Computed values

amorphous WO3 with an OH density of 4.1 nm⁻², as a model of native W oxide, reaction aniline → C6H7N(H)* (in which the surface's O-H bond parts, with what it took from the surface in brackets), surface cell area 1.46 nm², p = 10 Pa | transition-state theory on HSE06-D3(BJ)//r2SCAN+rVV10 (remark: r2SCAN+rVV10 missed its lab check on sticking probabilities; no saddle was found; one patch of a glass that a learned potential made; the product can fall back, so it assumes a further step that takes 1 s) | log10 of the net rate per site in s⁻¹, ignoring competing reactions (150 °C): 0.6 | log10 of the net rate per site in s⁻¹, ignoring competing reactions (250 °C): -2.1 | log10 of the net rate per site in s⁻¹, ignoring competing reactions (350 °C): -4.0 | log10 of the net rate per site in s⁻¹, ignoring competing reactions (450 °C): -5.3
amorphous mixed oxide of indium, gallium and zinc in the atomic proportions 1:3:6, O atom (bonded to 2 In and 1 Ga; 3.92 Å from the defect) at an O vacancy (charge +2; the missing O was bonded to 1 In and 3 Zn; nearest metals Zn at 2.2 Å, In at 2.4 Å, Zn at 2.8 Å, Ga at 3.0 Å and Zn at 3.0 Å) | r²SCAN (remark: not checked against measurements; a learned potential made the glass; without the cell's charged background, about 0.2 eV higher per unit of positive charge; with the core hole its sign may differ) | initial-state O 1s binding-energy shift (relative to its element's mean in the defect-free film): -0.15 eV | initial-state O 1s binding-energy shift (relative to the same atom without the defect): 0.22 eV
amorphous SiO2 with 4.1 OH per nm², reaction O-H* + Ge2H6 → O-GeH3* + GeH4, 1.45 nm² cell | optB88-vdW//r2SCAN+rVV10 (remark: r2SCAN+rVV10 missed its lab check on barriers; one patch of a glass that a learned potential made; the slab has a lower form) | activation barrier (from the adsorbed state): 2.07 eV | transition-state energy (relative to the separated reactants): 1.34 eV
gaseous HfF2(NMe2)2⁻, doublet, anion of: bis(dimethylamido)difluorohafnium | ωB97X-D3(BJ) (remark: the ion is at best metastable) | Hirshfeld charge on the Hf atom: 0.40 e | Hirshfeld charge on each F atom: -0.32 e | Hirshfeld charge on each dimethylamido ligand: -0.38 e | Hirshfeld spin population on the Hf atom: 0.90 | Hirshfeld spin population on each F atom: 0.02 | Hirshfeld spin population on each dimethylamido ligand: 0.04
AlN(10-10), with one NH2 on each top Al and one H on each top N, Al atom (in C2H5Al; bonded to C, and to 3 N of the surface) of the adsorbed product of the step N-H* + N-AlEt2* → (N)2AlEt* + C2H6 (earlier: AlEt3 monomer binds at N-H and loses Et as C2H6), coverage 1.08 per nm² | PBEsol ΔSCF on r2SCAN+rVV10 geometries (remark: its lab check passed, but had no case like this; the product may have lower forms) | core-level Al 2p3/2 binding-energy shift (relative to the substrate's own line): 0.08 eV
otherwise clean Si(001)-2×1, with one Sn atom in the nearest like top site that isn't bonded to the site, reaction Cl* + H* → HCl(g) (recombinative desorption) at neighbouring atoms of two dimers in one row (Si-Cl and Si-H), 2.36 nm² cell | transition-state theory on HSE06-D3(BJ)//r2SCAN+rVV10 (remark: r2SCAN+rVV10 missed its lab check on barriers; a state with two lone dangling bonds may have a lower, spin-polarized form; the products lie above the transition state; the saddle may be that of another motion) | log10 of the rate constant of crossing the barrier in s⁻¹ (400 °C): -2.6 | log10 of the rate constant of crossing the barrier in s⁻¹ (600 °C): 1.3 | log10 of the rate constant of crossing the barrier in s⁻¹ (800 °C): 3.9 | log10 of the rate constant of crossing the barrier in s⁻¹ (1000 °C): 5.6
Rh-substituting Cl at the [001] symmetric tilt Σ5 (310) grain boundary in CsCl-type RhAl, solute concentration at the boundary of 1 atom/0.84 nm² | RPBE (remark: not checked against measurements) | Rice-Wang change in the work of separation per solute atom (negative if embrittling) (solute at its most stable site on either fracture surface): -4.00 eV
substitutional F at the O site in low-density amorphous InGaZnO4 (ρ = 4.75 g/cm³), O site, originally CN = 3 with r(O–Ga) = 1.83, 1.85 Å and r(O–Zn) = 1.90 Å, EC − EF = 0, w.r.t. ½F2 and ½O2 | r²SCAN (remark: a learned potential made the glass; not checked against measurements; one site in one model) | formation energy (charge +1): -0.82 eV